Calculated properties

crystal, case, functional, remark, result
aqueous oxidation of the Si-Si bond of SiH(OSiH3)(SiH3)-SiH3 (a cluster model of silicon's native oxide) by H2SO5, stepwise oxidation by 1 molar preassociated etchant with 3 added explicit waters, ωB97M-V/SMD//B3LYP-D4, this method missed its lab check; the change with temperature is unreliable, "ΔG‡(80 °C, largest rise from reactants or any earlier minimum) 119.3 kJ mol⁻¹; log10 of the pseudo-first-order Eyring rate constant per bond in s⁻¹ at 80 °C and 1 mol/L preassociated etchant -4.8; ΔG‡(130 °C, largest rise from reactants or any earlier minimum) 128.8 kJ mol⁻¹; log10 of the pseudo-first-order Eyring rate constant per bond in s⁻¹ at 130 °C and 1 mol/L preassociated etchant -3.8"
OH⁻-mediated Al–N bond scission in the AlN model cluster AlCl₂(H₂O)-NHAl(OH)₂(H₂O) in water, "microsolvated by 3 additional H2O, c(etchant) = 1 mol/L, bond hydrolysis", ωB97M-V/SMD//B3LYP-D4, "this method missed its lab check; the change with temperature is unreliable; the metal has fewer neighbors than in many solids, so may react far more easily than its film; the metal may hold too few waters; ωB97M-V's barriers on metals are below measured ones; forms with a further bridge, which can be much lower, were left out", "ΔG‡(80 °C, largest rise from reactants or any earlier minimum) 38.0 kJ mol⁻¹; lg(k/s⁻¹) per bond from Eyring theory at 80 °C and c(etchant) = 1 mol/L 7.2"
the aqueous cleavage of the Si-N bond of Si(NHSiH3)2(OH)-NHSiH3 (a cluster model of silicon nitride) by acetic acid, "3 further explicit waters, etchant at 1 mol/L, associative path", ωB97M-V/SMD//B3LYP-D4, this method missed its lab check; the change with temperature is unreliable; ωB97M-V's Si-N barriers are far below those from measured etch rates, "ΔG‡(80 °C, largest rise from reactants or any earlier minimum) 66.0 kJ mol⁻¹; lg(k/s⁻¹) per bond from Eyring theory at 80 °C and c(etchant) = 1 mol/L 3.1"
"SiF₃-N(SiH₃)₂ + H₃O⁺ acid hydrolysis reaction in water (Si–N cleavage, silicon nitride cluster model)", "6 extra explicit H2O, [etchant] = 1 M, associative pathway", ωB97M-V/SMD//B3LYP-D4, "this method missed its lab check; the change with temperature is unreliable; probably too high, as the hydronium must stay beside the bond; ωB97M-V's Si-N barriers are far below those from measured etch rates", "ΔG‡(80 °C, largest rise from reactants or any earlier minimum) 48.5 kJ mol⁻¹; lg(k/s⁻¹) per bond from Eyring theory at 80 °C and c(etchant) = 1 mol/L 5.7; ΔG‡(160 °C, largest rise from reactants or any earlier minimum) 65.4 kJ mol⁻¹; lg(k/s⁻¹) per bond from Eyring theory at 160 °C and c(etchant) = 1 mol/L 5.1"
Si–Ge oxidation by ClO⁻(aq) in SiGe modeled as the Si(GeH₃)₃-GeH₃ cluster, "single-step oxidation in 1 M etchant, 3 extra water molecules treated explicitly", ωB97M-V/SMD//B3LYP-D4, "this method missed its lab check; the change with temperature is unreliable; only the oxidant's O transfer was searched, and its Cl transfer may be much faster; ωB97M-V's barriers for Ge and SiGe are far above those from measured etch rates", "ΔG‡(80 °C, largest rise from reactants or any earlier minimum) 85.3 kJ mol⁻¹; lg(k/s⁻¹) per bond from Eyring theory at 80 °C and c(etchant) = 1 mol/L 0.2"
Si-Si cleavage reaction between F⁻(aq) and the Si(SiH₃)F₂-SiH₃ cluster model of silicon, "A-type (associative) path, +1 explicit H2O, 1 M etchant", ωB97M-V/SMD//B3LYP-D4, "this method missed its lab check; the change with temperature is unreliable; rough, as its top isn't a saddle; with so few waters the barrier may be far off", "ΔG‡(80 °C, largest rise from reactants or any earlier minimum) 62.9 kJ mol⁻¹; lg(k/s⁻¹) per bond from Eyring theory at 80 °C and c(etchant) = 1 mol/L 3.6"
the aqueous cleavage of the Si-Si bond of SiH2-SiH2 in the ring SiH2(SiH2)5 (a cluster model of amorphous silicon) by HF2⁻, "3 further explicit waters, etchant at 1 mol/L, associative path", ωB97M-V/SMD//B3LYP-D4, this method missed its lab check; the change with temperature is unreliable, "ΔG‡(80 °C, largest rise from reactants or any earlier minimum) 112.3 kJ mol⁻¹; lg(k/s⁻¹) per bond from Eyring theory at 80 °C and c(etchant) = 1 mol/L -3.7"
reaction in water of the OH⁻ anion with the silicon nitride model compound SiF₃-NHSiF₃ to break the Si–N bond, "3 extra explicit H2O, [etchant] = 1 M, associative pathway", ωB97M-V/SMD//B3LYP-D4, this method missed its lab check; the change with temperature is unreliable; ωB97M-V's Si-N barriers are far below those from measured etch rates, "ΔG‡(80 °C, largest rise from reactants or any earlier minimum) 87.2 kJ mol⁻¹; lg(k/s⁻¹) per bond from Eyring theory at 80 °C and c(etchant) = 1 mol/L 0.0"
HF₂⁻-mediated Mo–O bond scission in the MoO₃ model cluster MoO₂(OH)-OMoO₂OH in water, "no further explicit waters, etchant at 1 mol/L, a path on which the metal first binds the new group", ωB97M-V/SMD//B3LYP-D4, "this method missed its lab check; the change with temperature is unreliable; another path, with a much lower barrier, may be taken instead; the metal has fewer neighbors than in many solids, so may react far more easily than its film; the metal may hold too few waters; with so few waters the barrier may be far off; ωB97M-V's barriers on metals are below measured ones; forms with a further bridge, which can be much lower, were left out", "ΔG‡(80 °C, largest rise from reactants or any earlier minimum) 11.7 kJ mol⁻¹; lg(k/s⁻¹) per bond from Eyring theory at 80 °C and c(etchant) = 1 mol/L 11.1"
reaction of the F⁻ anion with GaF₂(H₂O)–NHGa(OH)₂(H₂O) (model compound for GaN) that cleaves the Ga–N linkage in water, "with 3 extra explicit water molecules and 1 M etchant, route where the new group first attaches to the metal", ωB97M-V/SMD//B3LYP-D4, "this method missed its lab check; the change with temperature is unreliable; the metal has fewer neighbors than in many solids, so may react far more easily than its film; the metal may hold too few waters; ωB97M-V's barriers on metals are below measured ones; forms with a further bridge, which can be much lower, were left out", "ΔG‡(80 °C, largest rise from reactants or any earlier minimum) 60.3 kJ mol⁻¹; lg(k/s⁻¹) per bond from Eyring theory at 80 °C and c(etchant) = 1 mol/L 3.9"
"aqueous cleavage of the Ge-Ge bond of GeH2-Ge on an edge of a ten-atom cage cut from germanium and capped with H, as on a (100) face (a cluster model of germanium) by F⁻", "microsolvated by 3 additional H2O, c(etchant) = 1 mol/L, direct path without an adduct", ωB97M-V/SMD//B3LYP-D4, this method missed its lab check; the change with temperature is unreliable; ωB97M-V's barriers for Ge and SiGe are far above those from measured etch rates, "ΔG‡(80 °C, largest rise from reactants or any earlier minimum) 166.2 kJ mol⁻¹; lg(k/s⁻¹) per bond from Eyring theory at 80 °C and c(etchant) = 1 mol/L -11.7"
"aqueous cleavage of the Si-O bond of Si(OH)-O at a corner of the cage Si4O6, whose other corners bear H (a cluster model of SiO2) by water (helped by H3PO4)", "3 extra explicit H2O, [etchant] = 1 M, associative pathway", ωB97M-V/SMD//B3LYP-D4, this method missed its lab check; the change with temperature is unreliable, "ΔG‡(80 °C, largest rise from reactants or any earlier minimum) 74.4 kJ mol⁻¹; lg(k/s⁻¹) per bond from Eyring theory at 80 °C and c(etchant) = 1 mol/L 1.9; ΔG‡(160 °C, largest rise from reactants or any earlier minimum) 91.0 kJ mol⁻¹; lg(k/s⁻¹) per bond from Eyring theory at 160 °C and c(etchant) = 1 mol/L 2.0"